* V2Ba2RbF11 in I4/mmm, no. 139: r2SCAN+U computed min. direct gap 1.81 eV